Calculated properties

1. rearranged, initially bare m-HfO2(001) slab with O replaced at an areal density of 0.9 nm⁻² by 2 F per O, 1.05 nm² surface cell: r2SCAN+rVV10 (remark: a rebuilt layer, which a real surface needn't reach) mean Bader charge (added F bonded to 2 Hf) -0.78 e, mean F-Hf bond length (added F bonded to 2 Hf) 2.175 Å
2. AlN(10-10), with one OH on each top Al and one H on each top N, after adsorbing 8.6 HF per nm², 0.93 nm² surface cell: r2SCAN+rVV10 (remark: a rebuilt layer, which a real surface needn't reach; the starting surface has a lower form) mean Bader charge (added F bonded to 2 Al) -0.91 e, mean F-Al bond length (added F bonded to 2 Al) 1.970 Å